{"compound": "orthorhombic HfNb2VO8", "space_group": "Cmmm", "system": "+1.6% [001] uniaxial strain, lateral dimensions fixed", "method": "r²SCAN", "spin polarisation near the Fermi level [%]": 89.10, "largest spin moment on one atom [μB]": 1.913}
{"compound": "cubic SrVO3", "space_group": "Pm-3m", "method": "GGA-PBE", "remark": "doubtful", "spin polarisation near the Fermi level [%]": 16.76, "largest spin moment on one atom [μB]": 0.340}
{"compound": "tetragonal CaRuO2Se", "space_group": "P4/mmm", "system": "external pressure of 15 GPa", "method": "GGA-PBE", "remark": "doubtful", "spin polarisation near the Fermi level [%]": 11.72, "largest spin moment on one atom [μB]": 0.265}
{"compound": "Ti2Cr2AlN3", "space_group": "P63mc", "system": "-1.5% biaxial strain in the (0001) plane", "method": "GGA-PBE", "remark": "doubtful: a reported test of magnetic order or of stability may not show what is said of it", "spin polarisation near the Fermi level [%]": 23.58, "largest spin moment on one atom [μB]": 2.264}